Computed values

Q: What does PBEsol on HSE06 geometries give for a missing Al atom (v_Al) in theta-Al2O3 (charge 0, spin 3/2, on the Al site with 4 O at a mean 1.77 Å, about C2 symmetry, nucleus: Al with 6 O at 1.85 to 2.02 Å, 1.9 Å from the atom with the most spin, mean of 4 alike) (remark: the ground state is unsure)?
A: The quadrupole coupling eQVzz/h of ²⁷Al is 3.33 MHz and the net spin on the atom (in its Voronoi cell) is -0.005 electrons.

Q: What does r²SCAN on HSE06 geometries give for a vacancy of Al next to a vacancy of N in wurtzite AlN in P63mc (charge +1, spin 1/2, about C1 symmetry, nucleus: Al with 4 N at 1.87 to 1.90 Å, 1.87 Å from the atom with the most spin)?
A: The quadrupole coupling eQVzz/h of ²⁷Al is 3.65 MHz and the net spin on the atom (in its Voronoi cell) is -0.003 electrons.